When the (010) face of monoclinic CsSnF2Br (space group Cm, no. 8) (t_film = 7.1 Å) is calculated with GGA-PBEsol, the E_surf is 0.10 J/m². When the (001) face of monoclinic lithium iron tin oxide LiFeSn2O6 (space group C2/c, no. 15) (t_film = 11.0 Å) is calculated with PET-OMat-S (machine-learned potential) (remark: not the ground state), the E_surf is 1.00 J/m². When the (110) surface of NaCuC2 (space group P4/mmm) (7.9 Å film) is calculated with GGA-PBEsol, the E_surf is 0.19 J/m². We ran r²SCAN on the (0001) surface of Ni3Ge2 (space group R-3m) (18.3 Å film) and found that its E_surf is 1.43 J/m². When the (100) face of tetragonal V-Co-Ga compound VCo4Ga3 (space group I4/mmm, no. 139) (t_film = 6.0 Å) is calculated with GGA-PBEsol, the E_surf is 1.91 J/m². When the (010) face of orthorhombic cadmium zinc sulfide CdZnS2 (space group Pna2_1, no. 33) (t_film = 11.9 Å) is calculated with PET-OMAD-S+D3(BJ) (machine-learned potential), the E_surf is 0.68 J/m². When the (100) face of monoclinic Nb-Au compound Nb4Au (space group C2/m, no. 12) (t_film = 20.2 Å) is calculated with HSEsol (remark: doubtful: it includes the strain energy of another functional's geometry), the E_surf is 3.66 J/m². When the (110) face of orthorhombic GaAlNP (space group Pmc2_1, no. 26) (t_film = 15.2 Å) is calculated with GGA-PBEsol, the E_surf is 0.76 J/m².